compound; symmetry; functional; bulk/shear modulus ratio; longitudinal wave speed cL [km s⁻¹]; shear-wave speed cs [km s⁻¹]; vm [km s⁻¹]; θD [K]; κL,min [W m-1 K-1]
CaIrP₂Rh; P3₂21; r²SCAN; 2.66; 5.36; 2.68; 3.01; 344; 0.88